Within hybrid DFT (HSE06), K₂BeSi₄ (F4̄3m) is found to have a computed Eg^dir of 2.23 eV.